Computed values

At the PBEsol+SOC level, beta-erbium dihydride shows a magnetic moment of 0.79 Bohr magnetons per atom.

According to DFT-PBEsol, BaMnGe (P4/nmm) (at 2 GPa) has a magnetic moment of 0.73 Bohr magnetons per atom.

At the DFT-PBEsol level, AlMnS2ScSe2 (P1, #1) shows a magnetic moment of 0.71 Bohr magnetons per atom.

According to optB86b-vdW, AlCoNbNi (F-43m, #216) (at 4.5 GPa) has a magnetic moment of 0.18 Bohr magnetons per atom.

According to LDA+U, In2MnZnF6 (Fm-3m) (+2% biaxial strain in the (110) plane) has a magnetic moment of 0.50 Bohr magnetons per atom.

According to DFT-r2SCAN, FeSn2 (iron distannide) (P4/mmm, #123) has a magnetic moment of 0.70 Bohr magnetons per atom.

At the DFT-HSE06 level, Cd6Co2Ni3Rh (Immm, #71) shows a magnetic moment of 0.38 Bohr magnetons per atom.

According to DFT-r2SCAN, F6FeLa (Fm-3m, #225) has a magnetic moment of 0.62 Bohr magnetons per atom.

At the DFT-PBEsol level, ZrIrCoAl (F-43m) (-1.2% biaxial strain in the (001) plane) shows a magnetic moment of 0.24 Bohr magnetons per atom.

At the DFT-PBEsol level, CeNiGe3 (Fmm2) shows a magnetic moment of 0.13 Bohr magnetons per atom.

At the DFT-r2SCAN level, Cl6LiRu (R-3, #148) (remark: not the ground state) shows a magnetic moment of 0.38 Bohr magnetons per atom.

According to PBEsol+SOC, Co2FeAl (Fm-3m) (-3.6% uniaxial strain along [001]) has a magnetic moment of 1.23 Bohr magnetons per atom. When unstrained Co2FeAl (L2_1, Fm-3m) is measured, the saturation moment per atom is 1.32 μB (4 K).

According to DFT-PBEsol, Fe2Pd4CuPt (Cmmm) (at 16 GPa) has a magnetic moment of 0.93 Bohr magnetons per atom.

At the rVV10 level, CuF3 (copper(III) fluoride) (C2/m, #12) (-0.8% (001) biaxial strain) shows a magnetic moment of 0.50 Bohr magnetons per atom.

At the DFT (LDA) level, FeMnNb2 (Fm-3m, #225) shows a magnetic moment of 0.18 Bohr magnetons per atom.

At the WC level, AgNiP (F-43m, #216) (in the CuNiP lattice) shows a magnetic moment of 0.00 Bohr magnetons per atom.

According to optB88-vdW, Al2In3Sb6Ti (Pmm2, #25) has a magnetic moment of 0.08 Bohr magnetons per atom.

According to DFT (LDA), HfCo2In (Fm-3m) has a magnetic moment of 0.23 Bohr magnetons per atom.

At the DFT-r2SCAN level, C2CdNiO6 (R-3, #148) (-2% (0001) biaxial strain) shows a magnetic moment of 0.20 Bohr magnetons per atom.

According to DFT-HSE06, FeLaO6Ra2 (Fm-3m, #225) (remark: not the ground state) has a magnetic moment of 0.30 Bohr magnetons per atom.

According to HSE12s, VNi2Si2 (I4/mmm) has a magnetic moment of 0.43 Bohr magnetons per atom.

According to DFT-HSE06, BaMnO2 (Cmcm, #63) (in the BaCuO2 lattice) has a magnetic moment of 0.96 Bohr magnetons per atom.

According to DFT (LDA), MnIr3 (Pm-3m) has a magnetic moment of 0.43 Bohr magnetons per atom.

At the DFT-PBEsol level, Ir8MnTi (P4/m, #83) shows a magnetic moment of 0.26 Bohr magnetons per atom.